compound & space group & case & theory & remark & result & experiment \\
\hline
MgMn2GaGe2 & P4mm, #99 & - & DFT (r2SCAN) & - & formation energy -0.17 eV/atom & - \\
YAu3P2 & Cmcm & - & r2SCAN+rVV10 & - & volume 20.7 Å³/atom & - \\
ZnIn2P2Te & Pmn21, #31 & - & r2SCAN+rVV10 & - & shear modulus 31 GPa; Young's modulus 79 GPa & - \\
Sc2O2(SeO3) & P21/c, #14 & - & r2SCAN+rVV10 & - & bulk modulus 96 GPa & - \\
ScNi4P2(01-15) & R-3m, #166 & no spin & DFT (r2SCAN) & - & work function 4.20 eV & - \\
ZrTa2Zn & P4/nmm & no spin & DFT (r2SCAN) & - & density 11.71 g/cm³; cohesive energy 5.82 eV/atom; states at Fermi level 0.953 per eV per atom & - \\
silicon(IV) oxide & C2/m, #12 & - & hybrid DFT (HSE06) & - & theoretical band gap 7.56 eV & SiO2 (phase not stated): band gap = 9.0 eV (indirect) \\
scheelite zirconium orthogermanate & - & - & AFQMC on cohesion (against r2SCAN) & - & correction by AFQMC to the cohesive energy 0.10 eV per atom & - \\
TaCo3Ru4 & Im-3m & double counting: fixed, bands: r2scan, kelvin: 600 & r2SCAN+DMFT at 600 K with a fixed double counting, paramagnetic & - & paramagnet's gap by DMFT 0.0 eV; paramagnet's largest lasting local moment along one axis by DMFT 0.90 μB; largest instantaneous local moment along one axis by DMFT 1.66 μB & - \\
Nb7V2O9 & P4/mmm, #123 & - & DFT (r2SCAN) & - & bulk modulus 241 GPa & - \\
YPd4Au7(111) & P-1, #2 & - & DFT (r2SCAN) & - & work function 4.86 eV & - \\
KSr2Ti2OsO9 & P-3m1, #164 & - & r2SCAN+U & - & largest atomic moment 1.23 μB; magnetisation 0.00 T; lead of parallel spins over the best other order -108 meV per magnetic atom & - \\
BaCdInBi2(103) & I-4m2, #119 & - & r2SCAN+rVV10 & perhaps lowered by a distortion & surface energy 0.32 J/m2 & - \\
TcSi & P213 & - & revTPSS & - & formation energy -0.63 eV/atom & - \\
Al2GeS & I-42d, #122 & - & DFT (r2SCAN) & - & density 3.01 g/cm³; energy above competing phases 41 meV/atom; cohesive energy 4.01 eV/atom & - \\
GaGe3Sb & Imma, #74 & - & r2SCAN+rVV10 & - & formation energy 0.01 eV/atom & - \\